Simulation summary

Cu2SnTe3 [P21/m] by r2SCAN+D3(BJ) => density of states within about 0.4 eV of the Fermi level 0.450 states/eV per atom
TaW2 [Fd-3m] by rMS-RPBEl => energy of formation 0.07 eV per atom